Calculated properties

formula	space group	functional	result
Y6In5Ga	Cmmm	DFT-r2SCAN	reflectivity (450 nm) 63 %; reflectivity (550 nm) 61 %; reflectivity (633 nm) 61 %; reflectivity (650 nm) 61 %
orthorhombic Rb₄K₃O₂I₃	Immm	r²SCAN+rVV10	b-axis electron effective mass 0.33 m0; electron effective mass along [100] 0.37 m0; c-axis electron effective mass 0.40 m0
Na2Pb3NpSe6	C2/m	r²SCAN+rVV10	main component Vzz of the EFG tensor at Na -0.191 ×10²¹ V/m²; EFG asymmetry (Na) 0.56; absolute value of the nuclear quadrupole coupling constant of sodium 0.481 MHz; highest pure quadrupole resonance frequency of sodium 0.253 MHz
Y2NiCu	Amm2	DFT-r2SCAN	unscreened plasma frequency 3.97 eV; vF,rms 4.56 ×10⁵ m/s; resistivity–mean free path product (ρλ) 15.1 ×10⁻¹⁶ Ω m²; minimum unscreened plasma frequency 3.06 eV; largest intraband plasma frequency 4.56 eV; resistivity–mean free path product along the best axis 11.5 ×10⁻¹⁶ Ω m²